compound & case & method & remark & energy relative to the bulk rutile (P42/mnm) phase and free HF and H2O at 0 K [meV per cation] & energy of the bulk counterpart above bulk rutile (P42/mnm) [meV per cation] \\
\hline
freestanding anatase-phase (I41/amd) TiO2 nanosheet with (100) faces and 8 cation layers & 2×1 cell, with 2 × (O replaced by 2 F) on each face per 72 Å² cell & r²SCAN on r²SCAN+rVV10 geometries & not checked against measurements; these methods wrongly put other TiO2 phases below rutile & -34.6 & -42.5 \\